Computed values

According to RPBE//rev-vdW-DF2, SiF2I* → SiF2* + I* on the Si-terminated Mo3Si(110) surface (remark: not checked against measurements) has an energy of reaction with all species adsorbed separately of 0.17 eV. According to r2SCAN+rVV10, a wurtzite AlN(0001) capacitor with shorted CoSi2(110) electrodes (8 cation planes thick, fluorite-type CoSi2 strained to fit the film, abrupt single-domain model, at the interface that the polarization points away from) (remark: not checked against measurements) has an areal density of Al(film)–Co(electrode) contacts of 6.0 per nm², a shortest distance from a film aluminum atom to an electrode cobalt atom of 2.49 Å, a mean separation of film Al and electrode Co atoms in contact across the interface of 2.66 Å, an areal density of Al(film)–Si(electrode) contacts of 7.2 per nm², a shortest distance from a film aluminum atom to an electrode silicon atom of 2.73 Å and a mean separation of film Al and electrode Si atoms in contact across the interface of 2.74 Å. At the rev-vdW-DF2 level, Si(CH3)(N(C(CH3)(NCH(CH3)2))(CH(CH3)2)) adsorbed on Cu(111) shows a smallest bond length between Si of the adsorbate and Cu of the surface of 2.29 Å, a smallest bond length between N of the adsorbate and Cu of the surface of 2.10 Å, a C–Si bond length in the adsorbate of 1.89 Å, a Si–N bond length in the adsorbate of 1.83 Å, a longest N-C bond length in the adsorbate of 1.49 Å and a longest C-C bond length in the adsorbate of 1.53 Å. According to PBEsol ΔSCF on r2SCAN+rVV10 geometries, a surface F atom (bonded to Al; level with the surface's top heavy atom; one of 10 alike) of fluorinated α-Al2O3(1-102), with 8.2 terminal F and 8.2 bridging F per nm² (remark: its lab check passed, but had no case like this; the surface is metastable, as it has a lower form) has an EB(F 1s) (E_vac = 0, calibrated to one experimental line) of 692.70 eV. According to r2SCAN+rVV10, a freestanding (001)-oriented monoclinic ZrO2 (P21/c) thin film with a thickness of 6 cation layers (with 1 × (3 O → 2 N) substitution on each surface per 27 Å² cell) (remark: not checked against measurements; the k-mesh can miss a band edge) has an average bulk-based EA of the two surfaces of 3.76 eV. At the r²SCAN level, the cubic Ir(100) surface in No. 225 (topmost Ir site, optimized 1×1 slab, 15.4 Å thick, cut between layers with spacing d = 1.92 Å) shows a vertical shift from the bulk lattice site (positive towards the vacuum) of -0.08 Å, a lateral atomic relaxation from the bulk-truncated position of 0.00 Å, a net Bader charge of -0.06 e and a minimum Ir-Ir distance of 2.642 Å. According to r2SCAN on r2SCAN+rVV10 geometries, reacted Si2Cl6 (split into Cl4Si2 (on O and Ru) and 2 × Cl (on Ru)) on 0.25 ML O(hcp)/Ru(0001)-(2×2) (adsorbate coverage of 0.99 per nm²) (remark: other products may be lower) has a work function of the adsorbate-covered surface of 5.27 eV. At the optB88-vdW//rev-vdW-DF2 level, the reaction C2H6* → C2H5* + H* on Si-terminated tetragonal WSi2(112) (remark: the same calculation in rev-vdW-DF2 missed its lab check) shows an activation barrier relative to the adsorbed reactant of 1.42 eV and a saddle-point energy with respect to the gaseous reactant of 1.13 eV. According to HSE06 ΔSCF on r2SCAN+rVV10 geometries, a C atom (bonded to H, 2 C and Y; one of 12 alike) of intact adsorbed Y(MeCp)3 on α-cristobalite SiO2(101) with 4.9 single silanols per nm² (coverage 0.61 per nm²) (remark: not checked against measurements) has a core-level C 1s binding-energy shift (relative to C bonded to H, 2 C and Y in gaseous Y(MeCp)3, 1.41, 1.42 and 2.65 Å from its heavy neighbours) of -0.39 eV. At the GGA-PBEsol level, P42/nmc-phase HfO2 whose cation sites are 3.12% Mg and whose O sites are 1.56% vacant, the vacancies compensating the dopant (film constrained in plane to the (001) net of the polar phase, biaxially strained by -3%, own lowest-energy orientation, alloy modeled by one Hf31MgO63 SQS) (remark: the same calculation in r2SCAN+rVV10 missed its lab check; the tetragonal cell is distorted, and is tetragonal only on average) shows a direction-averaged clamped-strain static permittivity of 29.4, a static εzz at fixed strain (z along both the film normal and the fourfold axis) of 19.5, a smallest principal component of the clamped static dielectric tensor of 19.5, a middle principal static relative permittivity at fixed strain of 28.3 and a maximum principal static dielectric constant, strain-clamped of 40.3. According to ωB97M-V//ωB97X-D3(BJ), the gas-phase dissociation GaCl2(OSiMe3)⁻ → GaCl2⁻ + OSiMe3 (remark: not checked against measurements) has a 0 K dissociation energy of 2.96 eV. According to GGA-PBEsol, gallium grain-boundary diffusion along the CSL Σ5 (210)[001] symmetric tilt boundary in face-centred cubic aluminum (remark: the same calculation in r2SCAN missed its lab check) has a migration barrier of the Ga_Al–V_Al complex in the [001] direction of 0.46 eV, a migration barrier of the Ga_Al–V_Al complex in the [1-20] direction of 0.49 eV and a diffusion barrier of the Ga interstitial or interstitialcy along [001] of 0.40 eV. According to HSE06 + Boltzmann transport with a constant mean free path, orthorhombic Zr3Ga5 in No. 63 (r2SCAN-relaxed structure, b < a < c) (remark: the same calculation in r2SCAN missed its lab check) has an ordinary Hall coefficient R0 at 295 K in a weak field parallel to a (negative for electron-like carriers) of 8.84 ×10⁻¹⁰ m³/C, an ordinary Hall coefficient for B ∥ b and ωcτ ≪ 1 at 295 K (RH < 0 for electrons) of 5.14 ×10⁻¹⁰ m³/C, an ordinary part of the weak-field Hall coefficient at 295 K for H//c (RH < 0 if electron-like) of 5.51 ×10⁻¹⁰ m³/C and an ordinary Hall coefficient R0 in the weak-field limit at 295 K, averaged over directions (negative for electron-like carriers) of 6.50 ×10⁻¹⁰ m³/C. According to rev-vdW-DF2//r2SCAN+rVV10, the reaction InCH3(g) → InCH3* (adsorption of a growth species) on clean AlN(10-10) (1.23 nm² cell) (remark: not checked against measurements) has an E_ads (negative for exothermic adsorption) of -1.89 eV. At the r²SCAN level, wurtzite GaN with Lu on 33.3% of the cation sites ((0001) film at +3% biaxial strain, one quasi-random Ga32Lu16N48 cell) (remark: not checked against measurements) shows a square of the thickness-mode electromechanical coupling factor kt of 19.0 %. According to r²SCAN, a near-interface carbon interstitial in SiO2/4H-SiC(11-20) (amorphous SiO2 side of interface 1, depth 0.9 Å, bound to 1 C and 2 Si in the +2 charge state, 1 C and 2 Si in the -2 state) (remark: one site in one model; shallow levels aren't counted; includes a wider rearrangement of the stack; the defect moves or rebonds away from this site) has an equilibrium charge state for EF = E_VBM of 4H-SiC of 1 e and a stable defect charge in the n-type limit (EF = E_CBM) of 4H-SiC of -2 e.